Computed values

SCAN+rVV10 gives the (100) surface of Mn2Fe3Ni2 (space group C2/m) (4.9 Å film) (remark: not the ground state; doubtful) a WF of 4.5 eV.